DFT results

crystal & system & method & remark & ZPE correction to E$_{s}$ at the most stable site from F$_{2}$ gas [eV] & zero-point energy correction to the activation energy for diffusion [eV] \\
\hline
single F atom inserted into amorphous Ru$_{37}$Ta$_{37}$N$_{26}$ & mean over cells & r2SCAN & not checked against measurements; a most stable site has a host atom moved to another place, and a lower one may have been missed; a learned potential made the glass & 0.03 & -0.01 \\